DFT results

## monoclinic ordered Mg<sub>0.25</sub>Cd<sub>0.75</sub>S<sub>0.375</sub>Se<sub>0.625</sub> [Cm, #8], -2% biaxial strain in the (001) plane
r²SCAN results
hole eff. mass (directional harmonic avg.): 0.419 m0
strain energy E<sub>s</sub>: 5.054 meV per atom
average of the two in-plane principal stresses (tension taken as positive): -1.415 GPa

## 4H-SiC, -4.5% biaxial strain in the (0001) plane, other dimensions held
GGA-PBEsol results
static k value: 10
lab value: unstrained SiC (4H, P63mc): static permittivity 10.2

## cubic NiTa<sub>2</sub> [Fm-3m, #225]
GGA-PBEsol results
ΔH<sub>f</sub>: 0.4 eV atom⁻¹

## tetragonal MnFeNi<sub>2</sub> [I-4m2, #119], +1.5% uniaxial strain along [100]
MEAM (force field) results
remark: not the ground state
strain energy E<sub>s</sub>: 0.843 meV per atom
uniaxial stress σ (positive in tension): 1.564 GPa

## orthorhombic NbWCN [Pmma, #51]
TPSS results
N(E) within ~0.2 eV of E<sub>F</sub>: 0.233 states/eV per atom

## orthorhombic C [Fmmm, #69], +1.5% shear strain between [010] and [001]
rVV10 results
strain energy E<sub>s</sub>: -0.002 meV per atom
shearing stress: -0.036 GPa

## 1T-TiSe<sub>2</sub>, +2% biaxial strain in the (0001) plane
PBE+D3(BJ) results
N(E) within ~0.2 eV of E<sub>F</sub>: 0.304 states/eV per atom
average band velocity magnitude at E<sub>F</sub>: 3.733 10⁵ m/s
strain energy E<sub>s</sub>: 6.231 meV per atom
average of the two in-plane principal stresses (tension taken as positive): 2.625 GPa

## HfSnS2Se2, sheet, +1.5% uniaxial strain along a shortest lattice vector
HSEsol results
theoretical band-gap energy: 0.3 eV

## tetragonal ZrVN<sub>2</sub> [P4/mmm, #123]
r²SCAN results
N(E) within ~0.2 eV of E<sub>F</sub>: 0.412 states/eV per atom
average band velocity magnitude at E<sub>F</sub>: 4.341 10⁵ m/s

## rhombohedral TiSi<sub>6</sub>C<sub>7</sub> [R3m, #160]
r²SCAN results
theoretical band-gap energy: 1.1 eV

## tetragonal ordered Hf<sub>0.5</sub>Zr<sub>0.5</sub>O<sub>2</sub> [P-4m2, #115], +2.4% shear strain between [001] and [110]
GGA-PBEsol results
strain energy E<sub>s</sub>: 0.587 meV per atom
shearing stress: 0.726 GPa

## tetragonal Sr<sub>2</sub>ZrRuO<sub>6</sub> [P4/mcc, #124]
GGA-PBE results
density: 5.772 g/cm^3
mean distance to the closest neighbouring atom: 2.146 Å
a: 5.701 Å
cell parameter along the c axis: 8.205 Å

## orthorhombic MnVO<sub>4</sub> [Pmn2<sub>1</sub>, #31]
GGA-PBE results
a: 2.865 Å
unit cell dimension b: 9.341 Å
cell parameter along the c axis: 4.769 Å
density: 4.421 g/cm^3
mean distance to the closest neighbouring atom: 1.895 Å
minimum distance from V to its nearest neighbors: 1.881 Å

## orthorhombic ordered Cd<sub>0.75</sub>Hg<sub>0.25</sub>S<sub>0.25</sub>Te<sub>0.75</sub> [Ima2, #46]
revPBE+D3 results
volume per atom: 32 A^3/atom

## tetragonal ordered HgS<sub>0.5</sub>Se<sub>0.5</sub> [P-4m2, #115], +1% biaxial strain in the (001) plane, other dimensions held
r²SCAN results
theoretical band-gap energy: 0.0 eV

## orthorhombic ordered TiSi<sub>0.5</sub>Ge<sub>0.5</sub> [Pmmm, #47], +0.8% uniaxial strain along [100]
LDA results
N(E) within ~0.2 eV of E<sub>F</sub>: 0.582 states/eV per atom

## orthorhombic ordered Hf<sub>0.5</sub>Ti<sub>0.5</sub>Si<sub>2</sub> [Amm2, #38]
vdW-DF-cx results
remark: doubtful: the average over energy may be far from the value at the Fermi level itself, and can even change the other way
N(E) within ~0.2 eV of E<sub>F</sub>: 0.236 states/eV per atom

## wurtzite CuI [P6<sub>3</sub>mc, #186]
GGA-PBEsol results
theoretical band-gap energy: 1.2 eV
lab value: CuI (F-43m): band gap 3.0 eV

## trigonal Te<sub>2</sub>MoO<sub>9</sub> [P-3m1, #164]
GGA-PBE results
remark: doubtful
volume per atom: 14 A^3/atom

## Cu4Al3 [C2/m], +2% biaxial strain in the (001) plane, other dimensions held
LDA results
N(E) within ~0.2 eV of E<sub>F</sub>: 0.276 states/eV per atom

## monoclinic HfTaNbSi<sub>6</sub> [P2, #3]
PBE+rVV10L results
theoretical band-gap energy: 0.0 eV

## orthorhombic ordered In<sub>0.25</sub>Sc<sub>0.75</sub>N [Pmm2, #25], +1% biaxial strain in the (001) plane
HSE results
theoretical band-gap energy: 2.4 eV

## monoclinic InGa<sub>2</sub>P<sub>3</sub> [Cm, #8], +0.75% uniaxial strain along [100]
GGA-PBEsol results
effective mass of electrons: 0.16 m0

## cubic perovskite SrNbO3 [Pm-3m], on the lattice of BaNbO3
r²SCAN results
mean distance to the closest neighbouring atom: 2.219 Å
mean distance d<sub>avg</sub> of the 12 nearest atoms from the Sr site: 2.899 Å